First-principles data

| compound | symmetry | case | functional | remark | result |
|---|---|---|---|---|---|
| Au3Bi2KRb2 | R-3m | - | HSE12s | - | calculated minimum direct energy gap 1.581 eV; hole eff. mass (directional harmonic avg.) 0.445 mₑ; VRH shear modulus G 5.48 GPa; Hill-averaged Young's modulus 14.78 GPa; C11 25.25 GPa; C12 8.50 GPa |
| Cd3MgS2Se2 | R3m | - | r²SCAN | - | E_form -0.98 eV/atom |
| Ir5W | Cmmm | - | HSE | - | mean density of states in a window of roughly ±0.2 eV centred on EF 0.438 states/eV per atom; VRH shear modulus G 243.2 GPa; Hill-averaged Young's modulus 603.2 GPa; Poisson's ratio (Voigt–Reuss–Hill average) 0.240; longitudinal wave velocity of the polycrystalline aggregate 5.651 km/s; polycrystalline transverse sound velocity 3.306 km/s |
| MgZn4S4Te | R3m | - | GGA-PBEsol | - | VRH shear modulus G 27.22 GPa; Hill-averaged Young's modulus 71.72 GPa; C11 105.3 GPa; C12 49.02 GPa; C13 40.47 GPa |
| Pt2SrZr | P4/mmm | - | GGA-PBEsol | - | C13 61.46 GPa; C33 161.7 GPa; C44 31.28 GPa; Drude ħω_p (rms average over x, y and z) 4.571 eV; in-plane Drude plasma frequency 4.971 eV; ħω_p,c 3.640 eV |
| MgHg3RhNi | C2/m | at 4 GPa | r²SCAN | - | lowest q = 0 optical phonon frequency ν_opt (minus sign if imaginary) 21.90 cm^-1 |
| BeCu4S4Te | R3m | - | GGA-PBEsol | - | E_form -0.33 eV/atom |
| C4MoTi4W | Pm | - | optB88-vdW | - | mean density of states in a window of roughly ±0.4 eV centred on EF 0.447 states/eV per atom |
| CoSi | Immm | shear strain of +1.12% between the [010] and [001] directions | AM05 | - | calculated band gap Eg 0.00 eV |
| AsBiMg2Rb2 | P4mm | - | MN15 | - | calculated minimum direct energy gap 1.961 eV |
| CLiN | Pmmn | - | HSE | - | calculated band gap Eg 5.78 eV |
| CInTi2Zr | P4/mmm | - | GGA-PBEsol | without LO-TO splitting | highest-frequency Γ mode without LO–TO splitting 628 cm^-1 |
| HfSnW | I4/mmm | - | PET-MAD-S 1.6 (machine-learned potential) | - | bulk modulus 130 GPa |
| ordered GeS0.25Se1.75 | P3m1 | - | r2SCAN+rVV10 | - | atomic volume 22.6 A^3/atom |
| Al3As3In2P2 | R3m | (0001) biaxial strain, ε = +1% | r²SCAN | - | lowest q = 0 optical phonon frequency ν_opt (minus sign if imaginary) 43.72 cm^-1; mean electronic dielectric constant ε∞ 8.890; directionally averaged long-wavelength refractive index 2.982 |
| Ca2NiPdZn | Imm2 | - | r²SCAN | - | E_form -0.45 eV/atom |
| BaCuSn3 | I4mm | - | r²SCAN | - | E_form -0.42 eV/atom |
| Ba2CaO6W | I4/m | - | PET-OMAD-S (machine-learned potential) | - | VRH shear modulus G 50.71 GPa; Hill-averaged Young's modulus 133.0 GPa; C11 193.6 GPa; C12 79.99 GPa; C13 71.02 GPa; C33 227.2 GPa |
| C5Hf2Si3 | I-4m2 | - | r2SCAN+rVV10 | - | mean density of states in a window of roughly ±0.2 eV centred on EF 0.055 states/eV per atom |
| InSbSn | P3m1 | - | GGA-PBEsol | - | bulk modulus 42 GPa |
| Ca2SiTe4 | I-42m | - | PET-MAD-S 1.6+D3(BJ) (machine-learned potential) | doubtful: the cell is unstable against strain in DFT | C11 25.73 GPa; C12 8.07 GPa; C13 8.07 GPa; C33 10.63 GPa; C44 -2.42 GPa |
| β-Ge2Mo | I4/mmm | -2.4% uniaxial deformation along [100] | HSE | - | lowest q = 0 optical phonon frequency ν_opt (minus sign if imaginary) 198.1 cm^-1 |
| Mo2NbPt | P4/mmm | - | PET-MAD-S 1.6 (machine-learned potential) | - | E_form -0.15 eV/atom |
| CdHgS3Zn | P3m1 | - | GGA-PBEsol | - | atomic volume 23.0 A^3/atom |